According to r2SCAN+rVV10, anatase-phase TiO2 with 2 Dy substituted for Ti and 1 O atom removed in a cell of 8 formula units (lowest-energy config. found, stress σ = 0, s.g. P1, ideal anatase axes a ≤ b) (remark: not checked against measurements; the anatase cell is probably only metastable; the anatase cell is partly reconstructed) has an a of 3.589 angstrom, a length of lattice vector b of 3.762 angstrom, a c of 10.633 angstrom, a unit-cell volume per formula unit (V/Z) of 35.74 Å³ and a max. cell-angle deviation from 90° of 4.1 deg.